crystal, method, Sb-N bond length to the leaving ligand in the reactant [Å], total Mayer-Wiberg bond order to the leaving ligand, relaxed force constant of the dissociating bond [N/m], net Bader charge on the leaving group in the reactant [e], D_e (frozen fragment geometries) [kJ/mol]
the gas-phase reaction SbH2(NMe2) → SbH2 + NMe2, PBE0-D3(BJ), 2.033, 0.87, 251, -0.51, 209
gas-phase reaction Sb(NCO)3 → Sb(NCO)2 + NCO, PBE0-D3(BJ), 2.021, 0.73, 246, -0.63, 342
gas-phase reaction SbCl2(NMe2) → SbCl2 + NMe2, PBE0-D3(BJ), 1.989, 0.93, 278, -0.46, 241
gas-phase reaction SbMe2(NEtMe) → SbMe2 + NEtMe, PBE0-D3(BJ), 2.038, 0.85, 243, -0.53, 230
gas-phase reaction SbCl2(NiPr2) → SbCl2 + NiPr2, PBE0-D3(BJ), 1.980, 0.96, 327, -0.44, 257
gas-phase reaction Sb(NHtBu)3 → Sb(NHtBu)2 + NHtBu, PBE0-D3(BJ), 2.051, 0.82, 233, -0.54, 272
the gas-phase reaction SbMe2(NH2) → SbMe2 + NH2, PBE0-D3(BJ), 2.039, 0.89, 243, -0.53, 284
the gas-phase reaction SbH2(NEt2) → SbH2 + NEt2, PBE0-D3(BJ), 2.036, 0.88, 246, -0.50, 215